We ran r2SCAN meta-GGA on the (10-14) surface of HfNbC2 [R-3m] and found that its surface energy is 1.67 J/m^2.
When Zr₄C₃O [Cmmm] is calculated with r2SCAN meta-GGA, the G-modulus is 163 GPa and the Young's modulus of elasticity is 395 GPa.
When the (110) surface of KEr4Ge4 [Pnma] is calculated with r2SCAN meta-GGA, the WF is 2.58 eV.
We ran r2SCAN meta-GGA on the (151) face of Mg₅Cd₆ [Cmmm] and found that its surface energy is 0.65 J/m^2.